Simulation summary

Compound; Symmetry; System; Theory; Remark; Result
a-In–Ga–Zn–O with cation ratio In:Ga:Zn = 1:3:2; -; "In atom (bonded to 5 O; 2.65 Å from the defect) at an O vacancy (charge +2; the missing O was bonded to 1 In and 2 Ga; nearest metals Ga at 2.2 Å, In at 2.6 Å, Ga at 3.0 Å, Zn at 3.4 Å and In at 3.5 Å)"; HSE06 on r²SCAN geometries; "such values missed their lab check, which had only other elements; a learned potential made the glass; includes a lasting rearrangement of the glass"; quadrupole coupling constant C_Q of ¹¹⁵In 462 MHz
gas-phase ligand exchange MoH2Cp2 + SiH2Cl2 → MoHCp2Cl + SiH3Cl; -; -; PBE0-D3(BJ)//ωB97X-D3(BJ); not checked against measurements; ΔH‡(298 K) relative to separated reactants on the singlet surface 123.3 kJ mol⁻¹
the reaction CHNH* → HCN* + H* on Co(0001); -; -; r²SCAN+rVV10//rev-vdW-DF2; not checked against measurements; reaction energy relative to isolated adsorbed species, without coadsorbate interactions -0.39 eV
Ruddlesden-Popper phase Sr2TiO4 with 1 La-for-Sr and 1 Sc-for-Ti substitutions per 4 formula units; -; lowest arrangement found, stress-free, space group P1, the ideal Ruddlesden-Popper cell's axes a ≤ b; r²SCAN+rVV10; "not checked against measurements; includes local shifts around the defects"; "mean polar displacement Δ_Ti along a 0.001 Å; average polar shift of Ti in the b direction 0.013 Å; average polar displacement of Ti along c 0.024 Å"
Mo(CO)6 on an initially clean (100) surface of TiN; -; coverage 0.86 per nm², intact; rev-vdW-DF2; the same calculation in r2SCAN+rVV10 missed its lab check; energy of adsorption, negative when adsorption is favorable -1.10 eV
gaseous ZrI2; -; name: zirconium diiodide; ωB97X-D3(BJ); -; "harmonic vibrational wavenumber (mode 1 of 3, in increasing order) 23 cm-1; harmonic vibrational wavenumber (mode 2 of 3, in increasing order) 175 cm-1; harmonic vibrational wavenumber (mode 3 of 3, in increasing order) 284 cm-1"
amorphous oxide of Ga and Zn in the atomic ratio 2:1; -; "Ga atom (neighbours O at 1.89, 1.89, 1.99, 2.04 and 2.06 Å; nearest metal Ga at 2.82 Å; 2.1 Å from the defect) at an O vacancy holding one H (charge 0; as H on metal; the missing O was bonded to 2 Ga and 2 Zn; nearest metals Ga at 1.9 Å, Zn at 2.1 Å, Ga at 2.1 Å, Zn at 3.2 Å and Ga at 3.2 Å)"; r²SCAN; "not checked against measurements; a learned potential made the glass; this method's Ga and In couplings were 30 to 70% too small in two measured radicals; the isotropic part lacks core polarization; this form is never the stable one in HSE06"; "isotropic average Tr(A)/3 of the ⁶⁹Ga hyperfine tensor 72.3 MHz; principal ⁶⁹Ga hyperfine coupling constant of smallest magnitude 67.6 MHz; principal ⁶⁹Ga HFCC (middle in magnitude) 68.3 MHz; principal ⁶⁹Ga hyperfine coupling constant of largest magnitude 80.9 MHz"
fluorine replacing one host atom in the outermost plane of the molybdenum (100) surface; -; F relaxes off the site; r²SCAN+rVV10 on rescaled rev-vdW-DF2 geometries; "the same calculation in rev-vdW-DF2 missed its lab check on pure metals; metastable, as the impurity lies lower away from the site"; "formation energy of substitutional F on the Mo site relative to HF(g) − 1/2 H2(g) and Mo(s) -0.57 eV; segregation energy relative to the equivalent site 4.6 Å below the surface (negative if this site is favored) -4.71 eV"
CH3NC(CH3)NC on Ru(0001); -; -; r²SCAN+rVV10//rev-vdW-DF2; the same calculation in rev-vdW-DF2 missed its lab check; formation energy taking CH4(g), NH3(g) and H2(g) as reference states 4.17 eV
wurtzite zinc oxide; -; Ga replacing Zn, charge +1, no free-carrier scattering, averaged over directions; HSE06 (partly with r²SCAN force constants) + T-matrix and Boltzmann transport; "the same calculation in r2SCAN missed its lab check on dopants that give free carriers; the defect's scattering is probably a little low"; defect concentration giving Δκ_L/κ_L,0 = −10% at 300 K 1.4e+20 cm^-3
silver (Ag); Fm-3m, cubic; freestanding 1.16 nm thick membrane with (110) surface orientation, made, 8 atomic layers, 300 K, current along [1-10]; r²SCAN; not checked against measurements; "width-normalized ballistic conductance 14.2 G₀/nm; specific ballistic conductance G_b/A 0.950 ×10¹⁵ S/m²; specific ballistic conductance (G/A) divided by its bulk value 1.05; conductivity ratio σ/σ_bulk assuming equal, constant relaxation times 1.00"
the reaction Co(CH3N(CH2)CH2CH2N(CH3)CH3)Cl2* → CoCl2* + CH3N(CH2)CH2CH2N(CH3)CH3* on Si-terminated CoSi2(111); -; -; rev-vdW-DF2; "the saddle has no imaginary mode on a rigid slab; the saddle is mainly another motion than the bond's breaking"; "d_TS(Co-N), breaking bond 3.17 Å; q_ads(TS), net Bader charge -1.51 e; ZPE correction to the forward barrier -0.05 eV"
isolated neutral Kr–Xe atom pair; -; lowest electronic state found, relative to the separate atoms; scalar-relativistic LDA; the same calculation in r2SCAN missed its lab check on noble gases' repulsion below 80 eV; "pair potential V(r) at r = 2.2 Å 6.047 eV; pair potential V(r) at r = 2.4 Å 3.234 eV; pair potential V(r) at r = 2.6 Å 1.661 eV; pair potential V(r) at r = 2.8 Å 0.804 eV; pair potential V(r) at r = 3 Å 0.352 eV; pair potential V(r) at r = 3.25 Å 0.091 eV"
gaseous Cu(acac)2; -; name: bis(acetylacetonato)copper; ωB97M-V//ωB97X-D3(BJ); -; "contribution of copper 3d atomic orbitals to the molecular orbital holding the excess electron in the relaxed anion 76 %; contribution of oxygen 2p atomic orbitals to the molecular orbital holding the excess electron in the relaxed anion 17 %; contribution of carbon 2p atomic orbitals to the molecular orbital holding the excess electron in the relaxed anion 4 %; r.m.s. radius of the attached electron's orbital in the geometry-optimised anion 1.4 Å"
Si_Hf substitutional defect in the Pt(111)/m-HfO2(010)/Pt(111) heterostructure; -; 3.2 Å from the electrode's outer plane at interface 1, in the monoclinic HfO2, at a site bonded to 7 O, 9.4×10¹³ per cm²; HSE06; "one site in one model; the defect moves or rebonds away from this site; run without spin; a hybrid's energy for a metal is a doubtful reference; not checked against measurements"; ΔE_f at E_F = E_F(electrode), w.r.t. Si and hcp-Hf 2.69 eV
zirconia (ZrO2); Pca21, orthorhombic; B interstitial, with chemical potentials relative to the elements of 0 eV for B; r²SCAN with HSE06 band edges; "a lower state may be missing; not checked against measurements"; "energy of formation for net charge +3 with the electron chemical potential at the VBM -8.34 eV; energy of formation for net charge +2 with the electron chemical potential at the VBM -4.02 eV; energy of formation for net charge +1 with the electron chemical potential at the VBM -0.13 eV; energy of formation for net charge 0 with the electron chemical potential at the VBM 4.09 eV; energy of formation for net charge -1 with the electron chemical potential at the VBM 7.97 eV; formation energy for E_F in the middle of the band gap -0.09 eV"